HgZnS2 [P63mc], at 4.5 GPa
functional: r2SCAN meta-GGA
theoretical bandgap energy: 0.90 eV